{"formula": "trigonal GeMgO3Zn", "sg": "#156", "case": "in the MgCdZnO3 lattice", "xc": "DFT-PBEsol", "⟨d_NN⟩ [angstrom]": 1.995, "average Ge-site bond length (4 nearest neighbors) [angstrom]": 2.267}
{"formula": "monoclinic ordered Ge1.5Si1.5N4", "sg": "#6", "case": "+1.5% (001) biaxial strain", "xc": "MACE-MPA-0+D3(BJ) (machine-learned potential)", "volume per atom [Å³/atom]": 12}
{"formula": "Pt2NiCd", "sg": "C2/m", "xc": "DFT-PBE", "DOS within ~0.2 eV of E_F [states/eV per atom]": 0.969, "Fermi velocity averaged over the Fermi surface [10⁵ m/s]": 3.352}
{"formula": "NbWVSi6", "sg": "I4mm", "xc": "PET-OMat-S (machine-learned potential)", "isotropic shear modulus μ (Hill approximation) [GPa]": 127.6, "modulus of elasticity (Hill average) [GPa]": 309.0, "C11 [GPa]": 268.4, "C12 [GPa]": 153.6, "C13 [GPa]": 98.37, "C33 [GPa]": 369.2}